## amorphous InGaZnO4, Zn atom (bonded to 4 O; 3.67 Å from the defect) at interstitial H (charge -1; as a hydroxyl; nearest metals Ga at 2.7 Å, In at 2.8 Å, In at 2.8 Å, Zn at 2.9 Å and In at 2.9 Å)
LAK on r²SCAN geometries results
remark: such values missed their lab check; a learned potential made the glass; it may ionize in a larger cell; metals trap two of the electrons, and in HSE06 such forms are almost never as stable as charge +1
quadrupole coupling C_Q of ⁶⁷Zn: 20.2 MHz

## amorphous 1:1:2 indium-gallium-zinc oxide, Zn atom (bonded to 4 O; 3.55 Å from the defect) at interstitial H (charge +1; as a hydroxyl; nearest metals Zn at 2.4 Å, Zn at 2.6 Å, Zn at 2.9 Å, In at 2.9 Å and In at 3.4 Å)
r²SCAN results
remark: such values missed their lab check; a learned potential made the glass
quadrupole coupling C_Q of ⁶⁷Zn: 28.0 MHz
field-gradient asymmetry η: 0.27

## amorphous In-Zn mixed oxide with a molar In-to-Zn ratio of 1:3, Zn atom (bonded to 4 O; 3.87 Å from the defect) at an O vacancy holding two H (charge +2; as one H on metal and a hydroxyl; the missing O was bonded to 3 In and 1 Zn; nearest metals Zn at 2.1 Å, In at 2.1 Å, In at 2.2 Å, In at 2.7 Å and Zn at 2.8 Å)
LAK on r²SCAN geometries results
remark: such values missed their lab check; a learned potential made the glass
quadrupole coupling C_Q of ⁶⁷Zn: -18.8 MHz

## amorphous In-Zn mixed oxide with a molar In-to-Zn ratio of 1:5, Zn atom (bonded to 4 O at 1.91 to 2.01 Å) (the higher in coupling of 2 such), defect-free quenched configuration #2
r²SCAN results
remark: such values missed their lab check; a learned potential made the glass
quadrupole coupling C_Q of ⁶⁷Zn: 15.3 MHz
field-gradient asymmetry η: 0.81